In4Sn4BiSb3 in P-43m / DFT-r2SCAN (remark: doubtful: the cell and its end members may not have kept one structure) / mixing energy relative to InSnBi and InSnSb in the F-43m structure: -0.458 meV/atom
In2Sn2BiSb in P-4m2 / DFT (LDA) (remark: doubtful: the cell and its end members may not have kept one structure) / mixing energy relative to InSnBi and InSnSb in the F-43m structure: -1.119 meV/atom